Relaxed structures from a DFT study of Ti on Hf's site next to interstitial H in HfSiO4 (I41/amd)

They can include metastable forms, forms that only their symmetry keeps from distorting, and reference structures, such as a clean host or a free molecule. Many lattices were held, and may come from another functional. Learned potentials proposed many of the starting structures, and made any amorphous part.

A supercell with the defect (1 H, 15 Hf, 64 O, 16 Si and 1 Ti atoms, net moment 1 μB), relaxed in r2SCAN:
97
Lattice="-6.5812 -6.5812 -5.9708 -6.5812 6.5812 5.9708 -6.5812 6.5812 -5.9708" pbc="T T T"
O -13.167 0.428 -10.768
Si -13.169 1.647 -9.698
O -11.96 1.645 -8.618
O -14.382 1.651 -8.62
Hf -9.876 1.671 -8.228
O -9.848 -2.864 -7.803
O -9.863 -0.428 -7.803
O -16.46 3.717 -7.797
O -9.881 3.725 -7.804
O -13.173 3.727 -7.121
Si -9.85 -1.644 -6.73
Hf -13.165 1.657 -6.723
Si -16.453 4.93 -6.716
Si -9.877 4.938 -6.732
O -8.658 1.649 -6.301
O -11.093 1.653 -6.299
O -11.075 -1.65 -5.659
O -8.65 4.943 -5.654
O -8.647 -1.643 -5.638
O -17.669 4.911 -5.639
O -15.235 4.939 -5.643
O -11.083 4.928 -5.633
Hf -6.561 -1.648 -5.21
Si -9.874 1.647 -5.227
Hf -13.156 4.946 -5.223
Hf -6.582 4.934 -5.205
O -6.596 -3.729 -4.814
O -13.141 0.425 -4.811
O -6.592 0.431 -4.81
O -13.173 2.865 -4.804
O -6.584 2.858 -4.814
O -13.156 7.033 -4.816
O -16.459 6.999 -4.157
O -9.883 0.43 -4.149
O -9.867 2.86 -4.144
O -9.873 7.011 -4.144
Hf -9.855 -1.65 -3.742
Si -13.143 1.65 -3.739
Si -6.589 1.645 -3.734
Hf -16.443 4.932 -3.734
Hf -9.871 4.934 -3.728
Si -13.167 8.238 -3.727
O -5.406 -1.661 -3.329
O -7.814 -1.643 -3.305
O -14.366 4.945 -3.323
O -11.942 4.939 -3.314
O -7.79 4.932 -3.321
O -5.362 4.928 -3.321
O -14.369 1.536 -2.669
O -7.8 1.643 -2.653
O -11.944 1.665 -2.653
O -5.382 1.653 -2.65
O -11.948 8.231 -2.656
O -14.374 8.213 -2.645
Hf -3.317 1.627 -2.252
Si -6.59 -1.646 -2.237
Hf -9.871 1.649 -2.233
Si -13.157 4.934 -2.239
Si -6.575 4.934 -2.249
Hf -9.875 8.216 -2.23
O -9.893 -0.437 -1.826
O -3.326 -0.416 -1.811
O -9.853 3.722 -1.814
O -9.857 6.142 -1.809
O -6.583 -0.429 -1.158
O -13.175 3.71 -1.175
O -6.572 3.723 -1.167
O -13.15 6.142 -1.156
O -6.572 6.149 -1.173
O -13.179 10.29 -1.182
Hf -6.591 1.64 -0.747
Hf -13.158 1.656 -0.731
Si -9.847 4.929 -0.716
Hf -13.166 8.205 -0.744
O -11.087 1.649 -0.332
O -8.661 1.639 -0.332
O -2.079 1.634 -0.339
O -4.519 1.666 -0.321
O -11.087 8.216 -0.328
O -8.657 8.215 -0.326
O -11.084 4.915 0.333
O -8.63 4.928 0.356
Si -3.292 1.643 0.744
Hf -6.561 4.941 0.683
Si -9.875 1.65 0.754
Si -9.872 8.198 0.758
O -6.626 2.899 1.195
O -9.878 2.844 1.837
O -3.286 2.858 1.822
O -9.869 6.996 1.84
O -9.864 9.431 1.824
Ti -10 4.895 2.227
O -5.379 4.906 2.626
O -7.814 5.18 2.757
H -8.024 6.141 2.795
Si -6.486 4.947 3.784
O -6.495 6.156 4.84

A supercell with the defect (1 H, 15 Hf, 64 O, 16 Si and 1 Ti atoms, net moment 1 μB), relaxed in HSE06:
97
Lattice="-6.5812 -6.5812 -5.9708 -6.5812 6.5812 5.9708 -6.5812 6.5812 -5.9708" pbc="T T T"
O -13.168 0.432 -10.771
Si -13.169 1.647 -9.697
O -11.963 1.645 -8.615
O -14.379 1.651 -8.617
Hf -9.876 1.672 -8.227
O -9.851 -2.86 -7.806
O -9.864 -0.431 -7.806
O -16.459 3.72 -7.799
O -9.884 3.728 -7.805
O -13.172 3.729 -7.119
Si -9.851 -1.644 -6.731
Hf -13.165 1.658 -6.723
Si -16.452 4.93 -6.716
Si -9.877 4.938 -6.731
O -8.661 1.649 -6.304
O -11.091 1.652 -6.301
O -11.072 -1.65 -5.657
O -8.654 4.941 -5.651
O -8.651 -1.645 -5.636
O -17.665 4.913 -5.637
O -15.238 4.938 -5.64
O -11.08 4.929 -5.63
Hf -6.561 -1.648 -5.211
Si -9.874 1.647 -5.227
Hf -13.156 4.945 -5.223
Hf -6.582 4.934 -5.204
O -6.594 -3.731 -4.816
O -13.144 0.426 -4.815
O -6.591 0.433 -4.813
O -13.171 2.861 -4.807
O -6.584 2.855 -4.815
O -13.158 7.035 -4.818
O -16.458 7.002 -4.154
O -9.88 0.432 -4.147
O -9.868 2.856 -4.141
O -9.872 7.014 -4.143
Hf -9.855 -1.65 -3.742
Si -13.143 1.648 -3.739
Si -6.589 1.644 -3.734
Hf -16.443 4.932 -3.734
Hf -9.872 4.934 -3.728
Si -13.166 8.238 -3.728
O -5.411 -1.659 -3.331
O -7.813 -1.644 -3.307
O -14.363 4.943 -3.325
O -11.946 4.939 -3.317
O -7.788 4.933 -3.324
O -5.366 4.929 -3.326
O -14.366 1.537 -2.668
O -7.797 1.642 -2.651
O -11.946 1.662 -2.651
O -11.95 8.228 -2.653
O -5.384 1.65 -2.648
O -14.37 8.217 -2.643
Hf -3.318 1.625 -2.252
Si -6.575 4.934 -2.251
Si -6.592 -1.646 -2.236
Hf -9.871 1.65 -2.233
Si -13.157 4.934 -2.239
Hf -9.874 8.217 -2.23
O -9.891 -0.44 -1.828
O -3.324 -0.416 -1.809
O -9.855 3.725 -1.818
O -9.859 6.139 -1.813
O -6.585 -0.433 -1.155
O -13.173 3.713 -1.172
O -6.57 3.725 -1.166
O -13.152 6.139 -1.154
O -6.571 6.145 -1.171
O -13.174 10.294 -1.178
Hf -6.591 1.638 -0.747
Hf -13.158 1.657 -0.73
Si -9.847 4.929 -0.718
Hf -13.165 8.205 -0.744
O -11.084 1.649 -0.335
O -8.664 1.641 -0.335
O -2.081 1.637 -0.34
O -4.516 1.664 -0.323
O -11.084 8.218 -0.33
O -8.659 8.216 -0.329
O -11.082 4.915 0.334
O -8.631 4.928 0.354
Si -3.291 1.644 0.743
Hf -6.561 4.94 0.678
Si -9.875 1.65 0.754
Si -9.872 8.2 0.758
O -6.622 2.895 1.191
O -9.88 2.841 1.839
O -3.287 2.855 1.825
O -9.87 7.001 1.842
O -9.865 9.429 1.827
Ti -10.007 4.894 2.225
O -5.381 4.908 2.625
O -7.812 5.18 2.761
H -8.018 6.138 2.803
Si -6.484 4.948 3.786
O -6.498 6.155 4.843

A supercell with the defect (1 H, 15 Hf, 64 O, 16 Si and 1 Ti atoms, net moment 1 μB), relaxed in PBEsol:
97
Lattice="-6.5812 -6.5812 -5.9708 -6.5812 6.5812 5.9708 -6.5812 6.5812 -5.9708" pbc="T T T"
O -13.167 0.425 -10.778
Si -13.169 1.646 -9.698
O -11.958 1.644 -8.609
O -14.384 1.65 -8.61
Hf -9.876 1.67 -8.227
O -9.845 -2.867 -7.813
O -9.866 -0.427 -7.812
O -16.458 3.715 -7.808
O -9.877 3.725 -7.816
O -13.172 3.725 -7.111
Si -9.85 -1.645 -6.73
Hf -13.165 1.657 -6.724
Si -16.453 4.93 -6.717
Si -9.878 4.937 -6.732
O -8.656 1.648 -6.311
O -11.095 1.657 -6.31
O -11.077 -1.654 -5.65
O -8.645 -1.643 -5.628
O -17.67 4.907 -5.629
O -15.233 4.941 -5.634
O -11.085 4.925 -5.624
O -8.649 4.946 -5.646
Hf -6.56 -1.65 -5.21
Si -9.874 1.647 -5.227
Hf -13.156 4.946 -5.224
Hf -6.582 4.932 -5.207
O -6.6 -3.728 -4.824
O -13.131 0.424 -4.826
O -6.591 0.428 -4.819
O -13.178 2.868 -4.811
O -6.586 2.859 -4.824
O -13.154 7.029 -4.826
O -9.886 0.427 -4.14
O -9.866 2.861 -4.133
O -16.461 7.002 -4.146
O -9.873 7.007 -4.135
Hf -9.856 -1.651 -3.742
Si -13.141 1.647 -3.741
Si -6.59 1.644 -3.735
Hf -16.443 4.932 -3.735
Hf -9.871 4.934 -3.727
Si -13.166 8.236 -3.728
O -5.395 -1.666 -3.339
O -7.812 -1.641 -3.316
O -14.369 4.947 -3.333
O -11.94 4.937 -3.323
O -7.793 4.932 -3.331
O -5.36 4.926 -3.33
O -14.373 1.507 -2.666
O -7.803 1.641 -2.644
O -11.943 1.668 -2.642
O -5.381 1.655 -2.641
O -14.375 8.208 -2.636
O -11.944 8.23 -2.646
Hf -3.32 1.627 -2.253
Si -6.583 -1.646 -2.239
Hf -9.872 1.65 -2.231
Si -13.158 4.933 -2.239
Si -6.576 4.933 -2.249
Hf -9.874 8.216 -2.23
O -9.896 -0.435 -1.837
O -3.334 -0.416 -1.825
O -9.851 3.72 -1.823
O -9.858 6.143 -1.817
O -6.579 -0.427 -1.15
O -13.181 3.704 -1.168
O -6.575 3.72 -1.157
O -6.574 6.151 -1.164
O -13.187 10.288 -1.174
O -13.149 6.142 -1.145
Hf -6.592 1.64 -0.746
Hf -13.157 1.653 -0.73
Si -9.848 4.929 -0.713
Hf -13.165 8.204 -0.745
O -2.077 1.63 -0.352
O -8.66 1.64 -0.341
O -11.089 1.653 -0.34
O -4.521 1.666 -0.331
O -11.089 8.22 -0.337
O -8.654 8.212 -0.335
O -11.087 4.912 0.345
O -8.632 4.929 0.372
Si -3.291 1.642 0.743
Hf -6.564 4.942 0.686
Si -9.876 1.658 0.757
Si -9.872 8.194 0.759
O -6.628 2.899 1.185
O -9.875 2.856 1.848
O -3.283 2.859 1.83
O -9.873 6.987 1.848
O -9.859 9.429 1.835
Ti -9.99 4.901 2.233
O -5.381 4.9 2.614
O -7.823 5.207 2.75
H -8.023 6.19 2.808
Si -6.492 4.949 3.781
O -6.489 6.157 4.852

A supercell with the defect (1 H, 15 Hf, 64 O, 16 Si and 1 Ti atoms, net moment 1 μB), relaxed in RPBE:
97
Lattice="-6.5812 -6.5812 -5.9708 -6.5812 6.5812 5.9708 -6.5812 6.5812 -5.9708" pbc="T T T"
O -13.164 0.421 -10.768
Si -13.169 1.646 -9.698
O -14.388 1.647 -8.62
O -11.954 1.649 -8.62
Hf -9.875 1.672 -8.228
O -9.839 -2.87 -7.803
O -9.869 -0.422 -7.802
O -16.455 3.712 -7.798
O -9.869 3.722 -7.807
O -13.175 3.722 -7.121
Si -9.849 -1.644 -6.73
Hf -13.165 1.658 -6.723
Si -16.453 4.929 -6.717
Si -9.878 4.937 -6.733
O -8.653 1.644 -6.3
O -11.099 1.661 -6.3
O -11.08 -1.657 -5.662
O -8.645 4.952 -5.658
O -8.641 -1.638 -5.638
O -17.674 4.9 -5.638
O -15.23 4.945 -5.645
O -11.088 4.918 -5.633
Hf -6.559 -1.649 -5.209
Si -9.875 1.647 -5.227
Hf -13.155 4.947 -5.224
Hf -6.582 4.932 -5.207
O -6.604 -3.724 -4.814
O -13.127 0.421 -4.815
O -6.588 0.424 -4.808
O -13.184 2.872 -4.801
O -6.589 2.863 -4.815
O -13.149 7.026 -4.816
O -16.467 6.997 -4.157
O -9.89 0.423 -4.15
O -9.862 2.865 -4.144
O -9.878 7.004 -4.146
Hf -9.855 -1.65 -3.742
Si -13.143 1.649 -3.74
Si -6.591 1.645 -3.735
Hf -16.443 4.932 -3.735
Hf -9.871 4.934 -3.727
Si -13.167 8.236 -3.727
O -5.392 -1.67 -3.329
O -7.815 -1.637 -3.304
O -11.936 4.934 -3.312
O -7.797 4.935 -3.322
O -5.356 4.923 -3.319
O -14.372 4.953 -3.323
O -14.376 1.514 -2.673
O -7.807 1.638 -2.654
O -11.94 1.674 -2.652
O -5.378 1.662 -2.651
O -11.941 8.234 -2.657
O -14.379 8.2 -2.645
Hf -3.319 1.627 -2.253
Si -6.583 -1.646 -2.238
Hf -9.872 1.649 -2.231
Si -13.158 4.933 -2.239
Si -6.576 4.934 -2.25
Hf -9.874 8.216 -2.23
O -9.903 -0.431 -1.826
O -3.345 -0.411 -1.813
O -9.845 3.717 -1.813
O -9.859 6.147 -1.807
O -6.574 -0.423 -1.16
O -13.186 3.701 -1.178
O -6.579 3.717 -1.167
O -13.144 6.145 -1.155
O -6.573 6.155 -1.174
O -13.194 10.282 -1.186
Hf -6.593 1.64 -0.746
Hf -13.158 1.655 -0.73
Si -9.847 4.929 -0.713
Hf -13.166 8.203 -0.745
O -8.656 1.633 -0.332
O -2.075 1.624 -0.342
O -11.093 1.66 -0.329
O -4.526 1.674 -0.32
O -11.093 8.223 -0.327
O -8.651 8.209 -0.325
O -11.091 4.906 0.332
O -8.63 4.932 0.366
Si -3.292 1.642 0.743
Hf -6.563 4.941 0.685
Si -9.875 1.658 0.757
Si -9.873 8.194 0.759
O -6.639 2.904 1.198
O -9.863 2.859 1.838
O -3.279 2.863 1.82
O -9.879 6.983 1.837
O -9.855 9.433 1.825
Ti -9.989 4.899 2.23
O -5.378 4.895 2.621
O -7.828 5.2 2.763
H -8.013 6.174 2.814
Si -6.488 4.946 3.782
O -6.479 6.16 4.84
